| crystal | symmetry | system | method | result |
|---|---|---|---|---|
| trigonal K10Au2As3P | P3m1, #156 | - | PBEsol | calculated density 3.271 g/cm3; average nearest-neighbor distance 2.961 Å; lattice constant a 5.663 Å; c-axis lattice parameter 19.02 Å; nearest-neighbor distance averaged over As atoms 2.491 Å; nearest-neighbor distance averaged over P atoms 2.363 Å |
| antifluorite Li2S | Fm-3m | (110) surface, 6.0 Å film | BLYP | ionization potential (IP) 5.09 eV |